Na4Mg2Zn2SbAs3 (space group Fmm2) / r²SCAN (remark: doubtful: the cell and its end members may not have kept one structure) / enthalpy of mixing ΔH_mix from the P-4m2 end members Na2MgZnAs2 and Na2MgZnSb2 10.10 meV per atom